Calculated properties

formula & symmetry & system & functional & remark & result & observed \\
\hline
chalcopyrite AgGaSe2 & I-42d & (110) surface, 8.4 Å film & DFT (PBEsol) & - & ionization energy 5.68 eV & - \\
B1 barium oxide & - & (001) surface plane, d_slab = 11.2 Å & rev-vdW-DF2 & - & electron affinity 1.49 eV & BaO (Fm-3m): electron affinity = 1 eV \\
AgTi2 & I4/mmm & (001) surface plane, d_slab = 11.8 Å & DFT (LDA) & - & work function 4.27 eV & - \\
Hf2Au & I4/mmm & (001) surface, 11.6 Å film & SevenNet-l3i5 (machine-learned potential) & - & surface energy 2.00 J/m² & - \\
ordered Ga0.2Al0.8As & Cm & (010) surface plane, d_slab = 6.0 Å & DFT (PBEsol) & - & theoretical band gap 0.21 eV & - \\
AsFH4 & P63mc & O replacing F (O_F), substituted fraction x = 1/6 & DFT (PBE) & - & lattice constant a 6.244 Å; lattice constant c 9.960 Å; mean distance from the doped site to its nearest neighbour 0.985 Å; change in volume per atom 1.479 % & - \\
tin dioxide & - & (110)-oriented film, approximately 7 Å thick & DFT (LDA) & - & electron affinity 5.50 eV & - \\
AsCd2Cl & P3m1 & (11-20) surface plane, d_slab = 4.4 Å & DFT (PBEsol) & - & surface energy 0.14 J/m² & - \\
ordered Mg0.8Cd0.2Ag & P4/mmm & In replacing Mg (In_Mg) (site 1 of 2), 6.25% In doping & DFT (r2SCAN) & - & lattice constant a 3.272 Å; lattice constant c 16.96 Å; mean distance from the doped site to its 8 nearest neighbours 2.905 Å; change in volume per atom 0.365 % & - \\
ordered Cs0.5K0.5Br & R-3m & (11-20) surface plane, d_slab = 7.5 Å & hybrid DFT (HSE06) & - & ionization energy 5.98 eV & - \\
GeSi2 & C2/m & Sn substituting for Si (site 3 of 4), 1 in 16 & AM05 & - & theoretical widest gap near the Fermi level 0.497 eV; theoretical gap between filled and empty levels 0.497 eV & - \\
ordered In0.5Ga0.5N & P-4m2 & - & DFT (r2SCAN) & - & bulk modulus 165 GPa & - \\
NbO8TaY2 & C2 & - & DFT (PBEsol) & - & electron effective mass 2.97 electron masses & - \\
AlN4Sc2Y & P2 & neutral missing Y atom (v_Y) (site 1 of 2), 32-atom supercell, elemental reference states & DFT (r2SCAN) & doubtful: it includes the strain energy of another functional's geometry & formation energy 9.09 eV & - \\
NaBeAs & P63/mmc & (11-20) surface, 3.8 Å film & SCAN & - & ionization energy 4.33 eV & - \\
pyrite palladium diselenide & - & (010) surface plane, d_slab = 12.7 Å & DFT (r2SCAN) & - & surface energy 0.27 J/m² & - \\
Mg2O3Zn & P21/m & (100) surface plane, d_slab = 15.3 Å & PBE+U & doubtful: it includes the strain energy of another functional's geometry & surface energy 2.57 J/m² & - \\
ZrTiO4 & P2/c & (001) surface, 5.1 Å film & DFT (PBEsol) & - & ionization energy 5.98 eV & - \\
BiSbSe2Te & R3m & sheet, 2 layers & DFT (PBE) & - & electron affinity 4.73 eV & - \\
ordered Hf0.75Ti0.25Se2 & - & nanosheet & hybrid DFT (HSE06) & - & theoretical widest gap near the Fermi level 0.905 eV; theoretical gap between filled and empty levels 0.905 eV & - \\
SSeTi & P3m1 & - & vdW-DF & - & density of states within about 0.2 eV of the Fermi level 0.221 states/eV per atom; mean Fermi velocity 3.473 10⁵ m/s & - \\
WC-type molybdenum mononitride & P-6m2 & (11-20) surface plane, d_slab = 7.2 Å & DFT (PBE) & - & mean distance to the nearest neighbour 2.119 Å; distance between the film's outermost nuclei 5.607 Å; shortest distance between two atoms 2.066 Å & - \\
Cl2N2SbV & R3m & nanosheet, 1-layer-thick film & vdW-DF-C09 & - & magnetic moment 0.04 μB per atom & - \\
Hf2ZrCN2 & P-3m1 & (10-10) surface, 11.2 Å film & DFT (PBE) & doubtful: it includes the strain energy of another functional's geometry & surface energy 2.82 J/m² & - \\